Computed values

According to HSE06-D3(BJ)//r²SCAN+rVV10, the reaction O-Al(OH)(OiPr)* + H2O → O-Al(OH)2* + iPrOH (co-reactant's ligand exchange; following O-H* + AlMe2(OiPr) → O-AlMe(OiPr)* + CH4 and then O-AlMe(OiPr)* + H2O → O-Al(OH)(OiPr)* + CH4; the grafted Al is bonded to one O and one OH of the surface) on α-cristobalite SiO2(101) with 4.9 single silanols per nm² (1.63 nm² cell) (remark: r2SCAN+rVV10 missed its lab check on barriers) has an activation energy E_a measured from the adsorbed state of 0.35 eV, a ΔE_TS (vs. separated reactants) of -0.62 eV, a reverse activation barrier E_a,r with respect to the adsorbed products of 0.14 eV and an overall kinetic barrier (largest E_later − E_earlier over all pairs of states, counting desorption) of 1.15 eV.